DFT results

formula; space group; method; remark; result
MgCo2V2O8; C2/m; r²SCAN+U; -; "bandgap pressure coefficient α_P -20.7 meV/GPa; computed hydrostatic deformation potential of the gap (dE_g/dlnV) 2.77 eV; computed a_V (lowest direct gap) 2.38 eV; d(log moment)/d(log volume) 0.06; bulk modulus (K) 134 GPa"
C4H12O14P2Zn; P-1; r²SCAN+rVV10; -; "bandgap pressure coefficient α_P -110 meV/GPa; computed hydrostatic deformation potential of the gap (dE_g/dlnV) 3.02 eV; computed a_V (lowest direct gap) 3.63 eV; bulk modulus (K) 27.6 GPa"
BiPdTeO6; P-31c; r2SCAN; -; "bandgap pressure coefficient α_P 5.5 meV/GPa; computed hydrostatic deformation potential of the gap (dE_g/dlnV) -0.75 eV; computed a_V (lowest direct gap) -0.68 eV; d(log moment)/d(log volume) -0.01; bulk modulus (K) 137 GPa"
Rb2NbOCl5; I4mm; r²SCAN+rVV10; -; "bandgap pressure coefficient α_P -75.2 meV/GPa; computed hydrostatic deformation potential of the gap (dE_g/dlnV) 1.31 eV; computed a_V (lowest direct gap) 1.36 eV; bulk modulus (K) 17.4 GPa"
SrAl2P2; P63/mmc; r2SCAN; -; "bandgap pressure coefficient α_P -32.3 meV/GPa; computed hydrostatic deformation potential of the gap (dE_g/dlnV) 2.23 eV; bulk modulus (K) 69.1 GPa"
Sr4CrTaO8; Cmmm; r²SCAN+U; -; "bandgap pressure coefficient α_P -5.1 meV/GPa; computed hydrostatic deformation potential of the gap (dE_g/dlnV) 0.70 eV; computed a_V (lowest direct gap) 0.65 eV; d(log moment)/d(log volume) 0.17; bulk modulus (K) 137 GPa"
wurtzite-stannite Cu2CdSiS4; -; r2SCAN; -; "bandgap pressure coefficient α_P 55.2 meV/GPa; computed hydrostatic deformation potential of the gap (dE_g/dlnV) -4.42 eV; computed a_V (lowest direct gap) -4.42 eV; bulk modulus (K) 80.2 GPa"
Cs3Er2Br9; R-3c; r²SCAN+rVV10; 4f levels left out; "bandgap pressure coefficient α_P -116 meV/GPa; computed hydrostatic deformation potential of the gap (dE_g/dlnV) 1.90 eV; computed a_V (lowest direct gap) 1.90 eV; bulk modulus (K) 16.4 GPa"